N2O* → NO* + N* on Mo(110) precovered with 4.5 N(CH3)2/nm², surface cell area 1.12 nm² | harmonic transition-state theory on r2SCAN+rVV10//rev-vdW-DF2 (remark: the same calculation in rev-vdW-DF2 missed its lab check on clean surfaces' barriers; the layer rearranges into a higher form than its reference, and a lower one may exist; any barrier to entering the layer is left out; no saddle, as the path falls straight to the products) | common logarithm of the reaction probability per surface collision from the gas phase at 300 °C, layer blocking not included 0.0
the reaction Ru(cymene)(chd)* → Ru(cymene)* + chd* on Ru(10-15) precovered with 11.8 H per nm², 1.69 nm² cell, chd: 1,3-cyclohexadiene, cymene: p-cymene | harmonic transition-state theory on rev-vdW-DF2 (remark: this method missed its lab check on clean surfaces' barriers; the barrier may be far too high, as the path may not begin at the reactant's lowest pose; may be too fast, as any rise to the separated fragments isn't counted) | common logarithm of the reaction probability per surface collision from the gas phase at 300 °C, layer blocking not included 0.0
reaction Rh(C2H4)2(Cp)* → Rh(C2H4)2* + (Cp)* on Rh(211) precovered with 7.9 NH per nm², surface cell area 1.78 nm² | harmonic transition-state theory on optB88-vdW//rev-vdW-DF2 (remark: the same calculation in rev-vdW-DF2 missed its lab check on clean surfaces' barriers; any barrier to entering the layer is left out; may be too fast, as any rise to the separated fragments isn't counted) | common logarithm of the reaction probability per surface collision from the gas phase at 300 °C, layer blocking not included -7.3